Task: estimate the scalar-relativistic ωB97M-V result for a single gas-phase pair of neutral Kr and W atoms (spin treatment: unrestricted, state: lowest found) (remark: unlike r2SCAN's).
Answer: number of unpaired electrons (n_α − n_β) at r = 2.2 Å 4 and number of unpaired electrons (n_α − n_β) at r = 2.4 Å 4

Q: What does RPBE give for a regular Al-Sn bond near the interface of amorphous Al2O3 on SnO(001) (0.7 Å into the SnO from interface 1, total charge 0, reaction: Al-Sn + H2O → Al-OH + H-Sn) (remark: one path at one site in one model; an end point may not be fully relaxed; the reactants have a lower arrangement; not checked against measurements)?
A: The energy of the initial state with respect to the neutral site plus free H2O is 0.28 eV.

Task: estimate the detailed balance with unit sticking on rev-vdW-DF2 result for adsorbed CHCCHCHCCH on Mo(111) (remark: this method missed its lab check on binding energies).
Answer: log10(k_des/s⁻¹) at 200 °C -57.8, log10(k_des/s⁻¹) at 300 °C -44.1 and log10(k_des/s⁻¹) at 400 °C -34.5

Q: What does DFT (LDA) give for Zr-doped antipolar orthorhombic Pbca HfO2 with 50% of the cation sites occupied by Zr (zero external stress, random alloy modelled by one Hf16Zr16O64 SQS) (remark: not checked against measurements)?
A: The relative energy with respect to the ferroelectric Pca2_1 phase is -15.9 meV per formula unit.

Task: estimate the r²SCAN+rVV10 result for one H2O molecule in amorphous HfAl2O5 (at one cell's bottleneck, centred 1.73 Å from the nearest atom of the undisturbed glass, closest contact H to O 1.30 Å, at the transition state) (remark: a learned potential made the glass; for the intact gas, which may also react with the glass).
Answer: sum of the net Bader charges of the molecule's atoms -0.06 e, maximum bond length in the molecule 1.050 angstrom, maximum displacement magnitude among the glass matrix atoms 0.53 angstrom and strain energy of the glass network 1.46 eV

Q: What does DFT (LDA) give for wurtzite-type AlN with zinc substituted on 16.7% and silicon on 16.7% of the cation sites ((0001) thin film under -1% biaxial strain, one quasirandom Al32Zn8Si8N48 supercell) (remark: not checked against measurements)?
A: The unit-cell parameter a is 3.048 angstrom and the unit-cell dimension along the c axis is 4.996 angstrom.

Q: What does rev-vdW-DF2 give for the transition state of oxygen in-diffusion at the silicon-terminated CoSi2(111) surface (the most weakly bound atom of an adsorbed layer of 10.1 O atoms/nm² (5 per cell), with the others left on the surface, between its most stable site up to 2.58 Å deep and that 2.58 to 5.16 Å deep) (remark: the layer reconstructs the surface, and other reconstructions may be lower; rough, as the saddle is mainly a motion of other atoms; the saddle leads to a state with a displaced host atom)?
A: The frozen-host vibration frequency of the oxygen atom for the softer of its two modes transverse to the path is 288 cm^-1 and the O vibrational frequency (higher of two transverse modes, frozen lattice) is 696 cm^-1.

Q: What does ωB97M-V//ωB97X-D3(BJ) give for the gas-phase dissociative electron attachment e⁻ + TiF4(SMe2) → TiF4⁻ + Me2S (remark: not checked against measurements)?
A: The 0 K thermochemical threshold energy is -1.24 eV.

Task: estimate the ωB97M-V//ωB97X-D3(BJ) result for gaseous FeI(CO) (name: carbonyliodoiron) (remark: not checked against measurements; spin-contaminated).
Answer: adiabatic EA 1.47 eV

Q: What does transition-state theory on r²SCAN+rVV10 give for the reaction O-H* + Ru(acac)2(CO)2 → O-Ru(acac)(CO)2* + Hacac (Ru(acac)2(CO)2 = bis(acetylacetonato)dicarbonylruthenium) at a full inhibitor layer of (dimethylamino)trimethylsilane (bound by SiMe3(NMe2) + H* → SiC3H9* + C2H7N; 2.8 per nm²) on a-SiO2 (4.1 OH/nm²) (1.45 nm² slab cell, gas phase at 10 Pa) (remark: not checked against measurements; from a constrained structure, not a true saddle; one patch of a glass that a learned potential made; the final products' energy is unknown; the slab has a lower form; with estimated vibrations)?
A: The common logarithm of the net per-site reaction rate in s⁻¹ at 150 °C, competition from other reactions ignored is -41.3, the common logarithm of the net per-site reaction rate in s⁻¹ at 250 °C, competition from other reactions ignored is -34.2 and the common logarithm of the net per-site reaction rate in s⁻¹ at 350 °C, competition from other reactions ignored is -29.4.

Q: What does r²SCAN+rVV10 give for a short-circuited Mo(110)/Hf0.5Zr0.5O2(001)/Mo(110) capacitor with a polar Pca2_1 film (8 cation planes thick, ordered alloy, bcc Mo strained to fit the film, abrupt single-domain model, polarization counted from cubic fluorite, polarized from bottom to top, with one O vacancy between cation planes 3 and 4 from the bottom, on a site that is threefold in the bulk, one per 79 Å², neutral cell) (remark: not checked against measurements; the defect is spread over several sites)?
A: The defect-to-bottom-electrode electron transfer (Bader, electrode atoms only) is 0.37 and the excess Bader electron count due to the defect, summed over the top electrode's own atoms is 0.17.

Q: What does PBE0-D3(BJ) on r²SCAN+rVV10 geometries give for one H2 molecule in amorphous-phase HfO2 (most favorable site in one cell, center to nearest glass atom 2.1 Å before insertion, shortest contact after insertion 1.97 Å for H–O) (remark: not checked against measurements; a learned potential made the glass; for the intact gas, which may also react with the glass)?
A: The incorporation energy relative to the isolated gas species (negative if bound) is 0.30 eV.

Q: What does rev-vdW-DF2 give for the reaction Al(C2H5)(EtCp)* → Al(EtCp)* + C2H5* on Al/Ir-terminated IrAl(110) (remark: this method missed its lab check; a much lower path may exist; no saddle was found on the path)?
A: The ΔE_max of the proposed path vs. adsorbed reactant is 1.10 eV.

Task: estimate the LAK on r²SCAN geometries result for an O atom (bonded to 2 Ga and 1 Zn; 1.57 Å from the defect) at interstitial H (charge -1; as a hydroxyl; nearest metals Ga at 2.3 Å, Ga at 2.6 Å, In at 2.9 Å, Ga at 2.9 Å and Zn at 3.0 Å) in amorphous InGaZnO4 (cooled at 270 K/ps) (remark: such values missed their lab check; a learned potential made the glass; metals trap two of the electrons, and in HSE06 such forms are almost never as stable as charge +1; includes a lasting rearrangement of the glass).
Answer: ¹⁷O C_Q -2.18 MHz

Task: estimate the rev-vdW-DF2 result for the band of the skeletal bend at S bonded to C and three Co (mixed with the Co-S stretch of S bonded to C and three Co; skeletal bend at Co bonded to 9 Co and S; one mode per cell) at the reacting site after the step EtSH → SEt* + H* (EtSH dissociates at a bond to H) on Co(0001) (clean) (cell area 0.8 nm²) (remark: not checked against measurements; the product may have lower forms).
Answer: infrared band strength per cell for out-of-plane polarisation 0.0 km/mol

Task: estimate the ωB97X-D3(BJ) result for gaseous ZrHF⁺ (doublet, cation of: fluorohydridozirconium).
Answer: ω_1 (harmonic, 3 modes in ascending order) 435 cm^-1, ω_2 (harmonic, 3 modes in ascending order) 757 cm^-1 and ω_3 (harmonic, 3 modes in ascending order) 1820 cm^-1